Simulation summary

compound & system & theory & remark & E$_{th}$ (thermochemical, 0 K) [eV] \\
\hline
gas-phase dissociative ionization e⁻ + SeHPh → SePh + H⁺ + 2 e⁻ & - & B2GP-PLYP-D3(BJ)//ωB97X-D3(BJ) & not checked against measurements & 16.58 \\
gas-phase negative ion formation via e⁻ + CHF$_{2}$CHF$_{2}$ → CHF$_{2}$CF$_{2}$ + H⁻ & parent molecule: 1,1,2,2-tetrafluoroethane & PBE0-D3(BJ)//ωB97X-D3(BJ) & not checked against measurements & 3.60 \\
the gas-phase dissociative ionization e⁻ + HfCp(OMe)3 → HfCp(OMe)2 + OCH3⁺ (rearranged) + 2 e⁻ & - & r2SCAN-D4//ωB97X-D3(BJ) & not checked against measurements & 12.09 \\
gas-phase dissociative electron attachment e⁻ + Hf(EtCp)(NMe2)2 → Hf(NMe2)2⁻ + EtCp & - & ωB97M-V//ωB97X-D3(BJ) & not checked against measurements & 4.27 \\
the gas-phase dissociative ionization e⁻ + Ir(C5Me5)(C2H4)2 → Ir(C2H4)2 + C5Me5⁺ + 2 e⁻ & - & ωB97M-V//ωB97X-D3(BJ) & not checked against measurements & 10.73 \\
the gas-phase dissociative ionization e⁻ + GeCl3(OEt) → GeCl2(OEt)⁺ + Cl + 2 e⁻ & - & PBE0-D3(BJ)//ωB97X-D3(BJ) & not checked against measurements & 11.75 \\
dissociative ionization of gas-phase SeI$_{4}$ by electron impact to give SeI$_{3}$⁺ + I + 2e⁻ & - & B2GP-PLYP-D3(BJ)//ωB97X-D3(BJ) & not checked against measurements & 8.23 \\
the gas-phase ion-pair formation e⁻ + Ta(SiH3)Cl4 → Ta(SiH3)Cl3⁺ + Cl⁻ + e⁻ & - & ωB97M-V//ωB97X-D3(BJ) & not checked against measurements & 7.40 \\
electron-impact fragmentation of SiF$_{3}$(NH$_{2}$) gas into the cation SiF$_{2}$(NH$_{2}$)⁺ and the atomic anion F⁻ & - & r2SCAN-D4//ωB97X-D3(BJ) & not checked against measurements & 11.23 \\
gas-phase ion-pair formation e⁻ + MoO2Cl(OMe) → MoOCl(OMe)⁺ + O⁻ + e⁻ & - & ωB97M-V//ωB97X-D3(BJ) & not checked against measurements & 12.87 \\
gas-phase dissociative electron attachment e⁻ + GaMe2(Me-amd) → GaMe2 + Me-amd⁻ & Me-amd: N,N'-dimethylacetamidinato & r2SCAN-D4//ωB97X-D3(BJ) & not checked against measurements & 2.39 \\
the gas-phase ion-pair formation e⁻ + VO2Br → VOBr⁺ + O⁻ + e⁻ & - & CCSD(T)//ωB97X-D3(BJ) & not checked against measurements; some of this molecule's thresholds have a large triples correction & 13.00 \\
gas-phase dissociative electron attachment e⁻ + HfMeF3 → HfF3⁻ + CH3 & - & PBE0-D3(BJ)//ωB97X-D3(BJ) & not checked against measurements & 2.24 \\
electron-impact fragmentation of SnF$_{2}$ gas into the cation SnF⁺ and the atomic anion F⁻ & - & CCSD(T)//ωB97X-D3(BJ) & not checked against measurements & 9.16 \\
ion-pair production in the gas phase (e + VO(OH)$_{3}$ → VO(OH)$_{2}$⁺ + OH⁻ + e) & - & PBE0-D3(BJ)//ωB97X-D3(BJ) & not checked against measurements & 11.20 \\
electron ionization of gaseous YBr$_{2}$(NH$_{2}$) with neutral loss of YBr$_{2}$ to leave NH$_{2}$⁺ and 2 free electrons & - & B2GP-PLYP-D3(BJ)//ωB97X-D3(BJ) & not checked against measurements & 15.33 \\